{"compound": "GaP (gallium phosphide)", "system": "Zr_Ga center, charge +1, no free-carrier scattering, 1e20 defects/cm³", "method": "PBEsol (partly with r2SCAN force constants) + T-matrix and Boltzmann transport", "remark": "the same calculation in r2SCAN missed its lab check on dopants that give free carriers; the defect's scattering is probably a little low; from a small supercell, whose images affect the defect strongly", "phonon thermal conductivity at 200 K [W m-1 K-1]": 47.4, "phonon thermal conductivity at 400 K [W m-1 K-1]": 26.5, "phonon thermal conductivity at 600 K [W m-1 K-1]": 19.0}
{"compound": "pristine Cu(111)", "system": "surface Cu atom (bonded to 9 Cu, and to Cl of the adsorbate; level with the adsorbate-free surface's top heavy atom) beside intact adsorbed BCl2, coverage 1.14 per nm²", "method": "r2SCAN on r2SCAN+rVV10 geometries", "ground-state Bader charge of Cu [e]": 0.11, "Bader charge on Cu in the core-hole state, including the charge of the hole [e]": 0.60}